Computed values

triclinic In4GaAlP2As4 (P1); SCAN+rVV10; energy of mixing ΔE_mix (reference states: Ga5AlP2As4 and In5AlP2As4, both in space group R3): 7.828 meV/atom
In3Ga2AlP2As4 (P1); SCAN+rVV10; energy of mixing ΔE_mix (reference states: Ga5AlP2As4 and In5AlP2As4, both in space group R3): 8.826 meV/atom